First-principles data

r2SCAN meta-GGA gives vacancy-assisted gallium migration in hafnium nitride (Fm3̄m, no. 225) (replacing hafnium, with a hafnium-site vacancy as its partner) (remark: not checked against measurements; activation energies built on it missed their lab check) a 3D migration barrier of 3.40 eV and a highest saddle-point energy for solute jumps, relative to the most stable solute–vacancy pair of 0.93 eV.
optB86b-vdW on r2SCAN geometries gives Os migration by the vacancy mechanism in NiAl (Pm-3m) (on Ni's site, paired with a vacancy of Ni) (remark: not checked against measurements; activation energies built on it missed their lab check) a 3D migration barrier of 3.65 eV and a highest saddle-point energy for solute jumps, relative to the most stable solute–vacancy pair of 3.65 eV.
RPBE gives diffusion of the pair of substitutional S and a vacancy on Al sites along the Σ5 (310)[001] symmetric tilt grain boundary in CsCl-type RhAl (remark: not checked against measurements) a barrier height for diffusive migration along [001] of 1.44 eV, a barrier height for diffusive migration along [13̄0] of 3.94 eV, an excess migration barrier over bulk for the easiest direction of -0.44 eV and a migration barrier in the easiest direction minus the bulk's, plus the segregation energy of -2.62 eV.
r2SCAN meta-GGA gives diffusion of the pair of substitutional B and a vacancy on Si sites along the coincidence interface of tetragonal WSi2(110) with Ti-terminated TiN(111) (commensurate 4:9 interface supercell, rotated 0.2°, TiN strained 1.2%/0.4%) (remark: this method missed its lab check; an idealized interface) a barrier height for diffusive migration along [1̄11] of 2.43 eV, an activation energy for in-plane migration normal to [1̄11] of 2.43 eV, an excess migration barrier over bulk for the easiest direction of 1.73 eV and a migration barrier in the easiest direction minus the bulk's, plus the segregation energy of 0.34 eV.
RPBE predicts that diffusion of the pair of substitutional S and a vacancy on Sc sites in bulk Al3Sc (remark: the same calculation in r2SCAN missed its lab check; a path might leave an antisite behind) has a barrier to migration of 2.70 eV.
RPBE predicts that diffusion of the pair of substitutional S and a vacancy on Ru sites along the coincidence interface of RuAl(110) with Si-terminated 3C-SiC(111) (commensurate 13:20 interface supercell, rotated 16.1°, SiC strained 0.8%/-1.3%) (remark: the same calculation in r2SCAN missed its lab check; an idealized interface) has a barrier height for diffusive migration along [001] of 3.36 eV and a barrier height for diffusive migration along [11̄0] of 3.36 eV.
optB86b-vdW on r2SCAN geometries gives vacancy-assisted scandium migration in hafnium carbide (Fm3̄m, no. 225) (replacing hafnium, with a hafnium-site vacancy as its partner) (remark: not checked against measurements; a lower path may be missing; activation energies built on it missed their lab check) a 3D migration barrier of 5.53 eV and a highest saddle-point energy for solute jumps, relative to the most stable solute–vacancy pair of 5.53 eV.
RPBE gives an adsorbed Ti atom on the Si termination of C49 TiSi₂(021) (outermost atoms shifted to the lowest-energy configuration found without enlarging the as-cut cell) (remark: the same calculation in r2SCAN missed its lab check on pure metals' adatoms; a lower path may exist; uses lower magnetic states in which it wasn't relaxed) a migration barrier across [100] of 1.18 eV and an E_f + E_m, diffusion ⊥ [100], stoichiometric, 300 °C of 2.68 eV.
r2SCAN meta-GGA gives vacancy-assisted rhodium migration in tantalum hemicarbide (P3̄m1, no. 164) (replacing tantalum, with a tantalum-site vacancy as its partner) (remark: not checked against measurements; activation energies built on it missed their lab check) an E_m in the (001) plane of 3.24 eV, an upper bound on the 3D migration barrier of 5.64 eV and a highest saddle-point energy for solute jumps, relative to the most stable solute–vacancy pair of 3.07 eV.
RPBE gives diffusion of the interstitial Cl in bulk WC-type TaN (remark: not checked against measurements; the defect's lowest form includes an antisite, and might come apart; some host atoms leave their sites in the lowest form) a barrier to migration of 3.66 eV.
RPBE on r2SCAN geometries gives interstitial tin (Snᵢ) diffusion in iridium oxide (P4₂/mnm, no. 136) (remark: not checked against measurements) an energy barrier for migration parallel to [001] of 0.83 eV, a 3D migration barrier of 1.61 eV, a formation energy of the highest transition state for Sn migration, referenced to bulk Sn of 5.17 eV, a true interstitial energy above the ground-state configuration on a host lattice site of 0.05 eV and an activation energy for migration as a true interstitial, with no stop on a host atom's site of 0.78 eV.
optB86b-vdW on r2SCAN geometries predicts that vacancy-assisted lithium migration in IrAl (Pm3̄m, no. 221) (replacing iridium, with an iridium-site vacancy as its partner) (remark: not checked against measurements; an upper bound; activation energies built on it missed their lab check) has a 3D migration barrier of 4.40 eV and a highest saddle-point energy for solute jumps, relative to the most stable solute–vacancy pair of 1.69 eV.